DFT (PBEsol) gives BaSrAg2P2 (P-3m1) (-1.2% biaxial strain in the (0001) plane) a minimum optical phonon frequency ω_min at the Γ point (imaginary modes negative) of 78.23 cm^-1.
DFT (PBEsol) gives Pt₂SiGe₂ (Cm) a minimum optical phonon frequency ω_min at the Γ point (imaginary modes negative) of 43.60 cm^-1.
DFT (r2SCAN) predicts that RbYS₂ (P6₃/mmc) has a minimum optical phonon frequency ω_min at the Γ point (imaginary modes negative) of 47.26 cm^-1, an ε_∞ (isotropic average) of 4.413, an orientationally averaged refractive index in the long-wavelength limit of 2.101 and a birefringence Δn (n_e − n_o) of -0.197.
DFT (PBEsol) gives SrMgInAl₂ (Imm2) a minimum optical phonon frequency ω_min at the Γ point (imaginary modes negative) of 92.72 cm^-1, an electron-phonon mass enhancement parameter λ of 0.267 and a conduction-electron mean free path at room temperature of 14.02 nm.
BLYP gives Au₂AgZn (P4/mmm) (at 9 GPa) (remark: doubtful: it relaxed to a cell whose proportions differ from the given one's by over 8%) a minimum optical phonon frequency ω_min at the Γ point (imaginary modes negative) of 75.75 cm^-1.
EAM (force field) gives TiPtAu₂ (Cmcm) a minimum optical phonon frequency ω_min at the Γ point (imaginary modes negative) of 47.47 cm^-1.
DFT (PBEsol) predicts that In4AlPAs4 (Imm2) (+2% uniaxial strain along [100]) has a minimum optical phonon frequency ω_min at the Γ point (imaginary modes negative) of 44.45 cm^-1.
PET-OMat-S (machine-learned potential) gives Fe₃Co₄Ge (P4/mmm) (at 4 GPa) a minimum optical phonon frequency ω_min at the Γ point (imaginary modes negative) of 126.4 cm^-1.
MACE-MPA-0 (machine-learned potential) predicts that KCd₂InSe₄ (I4̄2m) (+1% biaxial strain in the (001) plane) (remark: doubtful: it relaxed to a cell whose proportions differ from the given one's by over 8%) has a minimum optical phonon frequency ω_min at the Γ point (imaginary modes negative) of 36.90 cm^-1.
DFT (PBEsol) predicts that HfNb₃PtIn (P1) has a minimum optical phonon frequency ω_min at the Γ point (imaginary modes negative) of 56.16 cm^-1.
SevenNet-l3i5 (machine-learned potential) gives δ′-NbN (P6₃/mmc) a minimum optical phonon frequency ω_min at the Γ point (imaginary modes negative) of 155.7 cm^-1.
hybrid DFT (HSE06) gives TaPd2 (I4/mmm) a minimum optical phonon frequency ω_min at the Γ point (imaginary modes negative) of 127.4 cm^-1.
DFT (r2SCAN) gives Hg₂GeTe₄ (I4̄) (+3.38% shear strain between [001] and [100]) a minimum optical phonon frequency ω_min at the Γ point (imaginary modes negative) of 32.11 cm^-1.
hybrid DFT (HSE06) gives CsVN₂ (Fd3̄m) a minimum optical phonon frequency ω_min at the Γ point (imaginary modes negative) of 90.38 cm^-1.
BEEF-vdW predicts that 2H-VTe₂ has a minimum optical phonon frequency ω_min at the Γ point (imaginary modes negative) of 14.14 cm^-1.
optB88-vdW predicts that Ti2CuGe (P4/mmm) (-0.5% biaxial strain in the (001) plane) has a minimum optical phonon frequency ω_min at the Γ point (imaginary modes negative) of 110.7 cm^-1.